{"formula": "monoclinic Sc3Se4", "sg": "C2/m, #12", "xc": "r2SCAN+rVV10", "degree of current spin polarization (negative when minority-spin dominated) [%]": 0.00, "RMS Fermi velocity vF,rms [10⁵ m/s]": 5.01, "smallest principal value of the plasma frequency tensor [eV]": 2.75, "resistivity–mean free path product [10⁻¹⁶ Ω m²]": 26.5, "resistivity–mean free path product along the most favorable axis [10⁻¹⁶ Ω m²]": 20.9, "resistivity times electron mean free path along the axis where the product is largest [10⁻¹⁶ Ω m²]": 32.6}
{"formula": "hexagonal Cu2Si", "sg": "P63/mmc, #194", "xc": "DFT-r2SCAN", "degree of current spin polarization (negative when minority-spin dominated) [%]": 0.00, "smallest principal value of the plasma frequency tensor [eV]": 6.08, "largest principal value of the plasma frequency tensor [eV]": 7.06, "resistivity–mean free path product [10⁻¹⁶ Ω m²]": 10.5, "resistivity–mean free path product along the most favorable axis [10⁻¹⁶ Ω m²]": 8.6, "resistivity times electron mean free path along the axis where the product is largest [10⁻¹⁶ Ω m²]": 11.8}
{"formula": "CaNbO3", "sg": "Pnma", "xc": "r2SCAN+rVV10", "degree of current spin polarization (negative when minority-spin dominated) [%]": 0.00, "RMS Fermi velocity vF,rms [10⁵ m/s]": 4.88, "smallest principal value of the plasma frequency tensor [eV]": 3.88, "resistivity–mean free path product [10⁻¹⁶ Ω m²]": 14.9, "resistivity–mean free path product along the most favorable axis [10⁻¹⁶ Ω m²]": 13.5, "resistivity times electron mean free path along the axis where the product is largest [10⁻¹⁶ Ω m²]": 15.8}
{"formula": "HfZrC", "sg": "R-3m", "xc": "DFT-r2SCAN", "degree of current spin polarization (negative when minority-spin dominated) [%]": 0.00, "smallest principal value of the plasma frequency tensor [eV]": 1.30, "largest principal value of the plasma frequency tensor [eV]": 3.15, "resistivity–mean free path product [10⁻¹⁶ Ω m²]": 24.7, "resistivity–mean free path product along the most favorable axis [10⁻¹⁶ Ω m²]": 18.0, "resistivity times electron mean free path along the axis where the product is largest [10⁻¹⁶ Ω m²]": 100.7}
{"formula": "orthorhombic SrNiIn4", "sg": "Cmcm, #63", "xc": "DFT-r2SCAN", "degree of current spin polarization (negative when minority-spin dominated) [%]": 0.00, "smallest principal value of the plasma frequency tensor [eV]": 3.94, "largest principal value of the plasma frequency tensor [eV]": 5.89, "resistivity–mean free path product [10⁻¹⁶ Ω m²]": 16.6, "resistivity–mean free path product along the most favorable axis [10⁻¹⁶ Ω m²]": 12.1, "resistivity times electron mean free path along the axis where the product is largest [10⁻¹⁶ Ω m²]": 24.0}
{"formula": "tetragonal MgAl4", "sg": "I4/mmm, #139", "xc": "DFT-r2SCAN", "degree of current spin polarization (negative when minority-spin dominated) [%]": 0.00, "smallest principal value of the plasma frequency tensor [eV]": 8.71, "largest principal value of the plasma frequency tensor [eV]": 9.96, "resistivity–mean free path product [10⁻¹⁶ Ω m²]": 7.5, "resistivity–mean free path product along the most favorable axis [10⁻¹⁶ Ω m²]": 6.9, "resistivity times electron mean free path along the axis where the product is largest [10⁻¹⁶ Ω m²]": 8.9}
{"formula": "Nd2BiO2", "sg": "P-3m1", "xc": "r2SCAN+rVV10", "degree of current spin polarization (negative when minority-spin dominated) [%]": 0.00, "RMS Fermi velocity vF,rms [10⁵ m/s]": 5.94, "smallest principal value of the plasma frequency tensor [eV]": 0.49, "resistivity–mean free path product [10⁻¹⁶ Ω m²]": 25.0, "resistivity–mean free path product along the most favorable axis [10⁻¹⁶ Ω m²]": 16.8, "largest principal value of the plasma frequency tensor [eV]": 4.51}
{"formula": "NaCl-type lutetium monoselenide", "xc": "DFT-r2SCAN", "degree of current spin polarization (negative when minority-spin dominated) [%]": 0.00, "smallest principal value of the plasma frequency tensor [eV]": 6.89, "largest principal value of the plasma frequency tensor [eV]": 6.89, "resistivity–mean free path product [10⁻¹⁶ Ω m²]": 10.1, "resistivity–mean free path product along the most favorable axis [10⁻¹⁶ Ω m²]": 10.1, "resistivity times electron mean free path along the axis where the product is largest [10⁻¹⁶ Ω m²]": 10.1}